crystal	space group	case	method	remark	substitution energy [eV]
Rh2Al5	No. 194	substitutional Zn impurity at the Al site (Zn_Al) (next to 8 Al and 4 Rh), 1/20 substitution	r2SCAN+D3(BJ)-ATM+SOC	doubtful: it includes the strain energy of another functional's geometry	0.62
SrSeO3	No. 62	substitutional S impurity at the Se site (S_Se), 1/8 substitution	WC	doubtful: it includes the strain energy of another functional's geometry	-2.35
Ag2HgGeS2Te2	Fmm2	Br substituting for Te, 1 in 8	r²SCAN	doubtful: it includes the strain energy of another functional's geometry	-0.12
AgC2N3	No. 62	substitutional Mo impurity at the Ag site (Mo_Ag), 1/8 substitution	PBEsol	doubtful: the cell isn't fully relaxed	2.40
H2Cu3O2F4	No. 14	substitutional Cl impurity at the O site (Cl_O), 1/8 substitution	PBEsol	not the ground state	1.48
Hg3STe2	No. 5	substitutional I impurity at the Te site (I_Te), 1/8 substitution	rev-vdW-DF2	doubtful: it includes the strain energy of another functional's geometry	-0.20
TlScK2Cl6	#146	rubidium substitutional on potassium (site 1 of 2), 1 of 8 replaced	PET-OMat-S (machine-learned potential)	-	0.00
GeS2	No. 43	substitutional C impurity at the Ge site (C_Ge) (site 2 of 2), 1/12 substitution	MACE-MPA-0 (machine-learned potential)	-	2.99
Sr2Cu4GeAs3	C222	Hf substituting for Sr, 1 in 6	r²SCAN	-	2.17
hexagonal CrSi2	-	substitutional Re impurity at the Si site (Re_Si), 1/18 substitution	HSE06	doubtful: the cell isn't fully relaxed	3.41
InS	No. 58	substitutional Al impurity at the S site (Al_S), 1/16 substitution	HSE06	doubtful: it includes the strain energy of another functional's geometry	4.89
La13Zn2	No. 2	substitutional Au impurity at the Zn site (Au_Zn), 1/4 substitution	r2SCAN+SOC	doubtful: it includes the strain energy of another functional's geometry	-1.09
MgTiTa2O8	No. 5	substitutional Al impurity at the Ti site (Al_Ti), 1/4 substitution	PBEsol	-	2.85
Cu2ZnGeTe4	No. 121	substitutional Ir impurity at the Cu site (Ir_Cu), 1/8 substitution	PBEsol	-	1.51
Hf4SnC2Se	P-6m2	Cl substituting for Se, 1 in 4	MS0	doubtful: it includes the strain energy of another functional's geometry	0.75
rhombohedral double perovskite Ba2LaIrO6	-	substitutional F impurity at the O site (F_O), 1/18 substitution	r²SCAN	-	-1.34
La2Pd4BiSb3	No. 115	substitutional Au impurity at the Pd site (Au_Pd) (site 2 of 3), 1/16 substitution	BEEF-vdW	doubtful: it includes the strain energy of another functional's geometry	0.72
BaSrPtZn	No. 160	substitutional Ca impurity at the Sr site (Ca_Sr), 1/7 substitution	PET-OMAD-S (machine-learned potential)	-	0.03
Y4Rh3Pt	No. 123	substitutional Pd impurity at the Pt site (Pd_Pt), 1/4 substitution	HSE06	doubtful: it includes the strain energy of another functional's geometry	0.58
Sr2RuAlO6	Fm-3m	La substituting for Sr, 1 in 8	PBEsol	not the ground state	-2.27
Zr2Si	No. 140	substitutional Sn impurity at the Si site (Sn_Si), 1/8 substitution	r2SCAN+SOC	-	1.22
beta-ZnMoO4	-	substitutional vanadium impurity at the Zn site, 1/4 substitution	r²SCAN	-	-1.88
Mg4Pt5Al	P4/mmm	Ga substituting for Al, 1 in 4	PBEsol	-	0.93
Mg3Rh3Ge	No. 166	substitutional Zn impurity at the Mg site (Zn_Mg), 1/12 substitution	PBEsol	-	0.11